DFT results

α-cristobalite SiO2(101) with single silanols (one OH per surface Si) at 4.9 per nm², reaction Sn-O-H* + HfCl4 → Sn-O-HfCl3* + HCl (next cycle's ligand exchange; following O-H* + SnCl4 → O-SnCl3* + HCl and then O-SnCl3* + H2O → O-SnCl2(OH)* + HCl and then O-SnCl2(OH)* + H2O → O-SnCl(OH)2* + HCl and then O-SnCl(OH)2* + H2O → O-Sn(OH)3* + HCl; the grafted Sn is bonded to one O and one OH of the surface), 1.63 nm² simulation cell
functional: HSE06-D3(BJ)//r²SCAN+rVV10
remark: r2SCAN+rVV10 missed its lab check on barriers; a lower path may exist
activation barrier from the adsorbed state: 1.10 eV
TS energy vs. separated reactants: -0.77 eV
backward barrier from the adsorbed products: 0.01 eV
overall energy barrier including desorption (largest rise from any state to a later one): 1.48 eV

amorphous Si3N4 with 4.3 NH2 and 4.3 NH per nm², reaction CF3C2H4SH → C3H4F3S* + H* (by S-H scission, opening one of the surface's Si-N bonds), 1.16 nm² cell
functional: ωB97M-V//r²SCAN+rVV10
remark: r2SCAN+rVV10 missed its lab check on barriers; its edge-sharing tetrahedra may be unusually reactive; one patch of a glass that a learned potential made; the slab has a lower form
Ea from the adsorbed state: 0.82 eV
apparent activation energy relative to the separated reactants: 0.05 eV